Compound; Symmetry; experimental value; Method; Remark; Result
Bi2Mo2O9; P21/c; -; HSE06; -; frequency of the highest optical mode at Γ with LO–TO splitting 973 cm⁻¹
rutile tin dioxide; -; -; PBEsol; -; frequency of the highest optical mode at Γ with LO–TO splitting 733 cm⁻¹
indium monotelluride; Fm-3m, cubic; -; rVV10; the same as without the splitting, since it is a metal in rVV10; frequency of the highest optical mode at Γ with LO–TO splitting 75.4 cm⁻¹
spinel zinc ferrite; -; -; revPBE+D3; -; frequency of the highest optical mode at Γ with LO–TO splitting 608 cm⁻¹
Ti2AlC MAX phase; P63/mmc; -; BEEF-vdW; the same as without the splitting, since it is a metal in BEEF-vdW; frequency of the highest optical mode at Γ with LO–TO splitting 639 cm⁻¹
stannite-type CZTSe; -; -; PBE; the same as without the splitting, since it is a metal in PBE; frequency of the highest optical mode at Γ with LO–TO splitting 213 cm⁻¹
cubic cadmium telluride; -; zone-centre LO phonon 170 cm⁻¹ (zincblende, 300 K); PBEsol; -; "frequency of the highest optical mode at Γ with LO–TO splitting 162 cm⁻¹; longitudinal-optical (LO) phonon frequency at the Brillouin zone center 162 cm⁻¹"
Al2W3O12; Pbcn; -; RPBE; -; frequency of the highest optical mode at Γ with LO–TO splitting 1005 cm⁻¹
scheelite strontium tungstate; I41/a, tetragonal; -; r2SCAN+D4; -; frequency of the highest optical mode at Γ with LO–TO splitting 934 cm⁻¹
scheelite-type CaMoO4; I41/a; -; r2SCAN, harmonic; -; frequency of the highest optical mode at Γ with LO–TO splitting 916 cm⁻¹
kyawthuite (BiSbO4); C2/c; -; revPBE; -; frequency of the highest optical mode at Γ with LO–TO splitting 698 cm⁻¹
c-boron nitride; -; zone-centre LO phonon 1305 cm⁻¹ (cubic, zero-pressure intercept of linear pressure fit, Raman spectroscopy); LDA; -; "frequency of the highest optical mode at Γ with LO–TO splitting 1298 cm⁻¹; longitudinal-optical (LO) phonon frequency at the Brillouin zone center 1298 cm⁻¹"
delafossite copper gallium oxide; R-3m, rhombohedral; -; PBE0; -; frequency of the highest optical mode at Γ with LO–TO splitting 766 cm⁻¹
delafossite cuprous ferrite; R-3m, rhombohedral; -; rev-vdW-DF2; the same as without the splitting, since it is a metal in rev-vdW-DF2; frequency of the highest optical mode at Γ with LO–TO splitting 668 cm⁻¹
alpha-chromium(III) oxide; -; -; PBE+U; -; frequency of the highest optical mode at Γ with LO–TO splitting 688 cm⁻¹
rock-salt titanium nitride; -; -; PBE+D3; the same as without the splitting, since it is a metal in PBE+D3; frequency of the highest optical mode at Γ with LO–TO splitting 538 cm⁻¹
tricobalt tetroxide; Fd-3m, cubic; -; PBE+U; -; frequency of the highest optical mode at Γ with LO–TO splitting 675 cm⁻¹
HgCr2S4; Fd-3m; -; HSE06; -; frequency of the highest optical mode at Γ with LO–TO splitting 387 cm⁻¹
orthorhombic Sb2Se3; Pnma; -; r2SCAN+rVV10, harmonic; -; frequency of the highest optical mode at Γ with LO–TO splitting 230 cm⁻¹
zirconium silicon sulfide; P4/nmm, tetragonal; -; vdW-DF2; the same as without the splitting, since it is a metal in vdW-DF2; frequency of the highest optical mode at Γ with LO–TO splitting 319 cm⁻¹
olivine lithium nickel phosphate; -; -; PBEsol; -; frequency of the highest optical mode at Γ with LO–TO splitting 1121 cm⁻¹
rock-salt strontium sulfide; Fm-3m, cubic; zone-centre LO phonon 284 cm⁻¹ (NaCl type); HSE06+D3; -; "frequency of the highest optical mode at Γ with LO–TO splitting 302 cm⁻¹; longitudinal-optical (LO) phonon frequency at the Brillouin zone center 302 cm⁻¹"
T′-neodymium cuprate; -; -; r2SCAN+D3; with HSE06's ε∞; frequency of the highest optical mode at Γ with LO–TO splitting 629 cm⁻¹
B1 rubidium chloride; -; zone-centre LO phonon 171 cm⁻¹; B3LYP; -; "frequency of the highest optical mode at Γ with LO–TO splitting 162 cm⁻¹; longitudinal-optical (LO) phonon frequency at the Brillouin zone center 162 cm⁻¹"
honeycomb sodium iridate; -; -; vdW-DF3-opt2; the same as without the splitting, since it is a metal in vdW-DF3-opt2; frequency of the highest optical mode at Γ with LO–TO splitting 530 cm⁻¹
tetragonal bismuth oxide bromide; -; -; BLYP; it relaxed far from the starting structure; frequency of the highest optical mode at Γ with LO–TO splitting 475 cm⁻¹
3C-silicon carbide; F-43m, cubic; zone-centre LO phonon 972.2 cm⁻¹ (cubic, 298 K, Raman scattering); HSE06; -; "frequency of the highest optical mode at Γ with LO–TO splitting 995 cm⁻¹; longitudinal-optical (LO) phonon frequency at the Brillouin zone center 995 cm⁻¹"
rock-salt CaS; Fm-3m; zone-centre LO phonon 342 cm⁻¹; RPBE; -; "frequency of the highest optical mode at Γ with LO–TO splitting 327 cm⁻¹; longitudinal-optical (LO) phonon frequency at the Brillouin zone center 327 cm⁻¹"
B1 lanthanum monosulfide; -; -; LAK; the same as without the splitting, since it is a metal in LAK; frequency of the highest optical mode at Γ with LO–TO splitting 242 cm⁻¹
zinc-blende aluminum phosphide; F-43m, cubic; zone-centre LO phonon 499 cm⁻¹ (zincblende, 298 K); r2SCAN0; -; "frequency of the highest optical mode at Γ with LO–TO splitting 515 cm⁻¹; longitudinal-optical (LO) phonon frequency at the Brillouin zone center 515 cm⁻¹"
zinc-blende copper iodide; -; zone-centre LO phonon 151 cm⁻¹ (zincblende, 40 K); r2SCAN+rVV10; -; "frequency of the highest optical mode at Γ with LO–TO splitting 151 cm⁻¹; longitudinal-optical (LO) phonon frequency at the Brillouin zone center 151 cm⁻¹"
terbium manganite; Pnma, orthorhombic; -; B3LYP; -; frequency of the highest optical mode at Γ with LO–TO splitting 704 cm⁻¹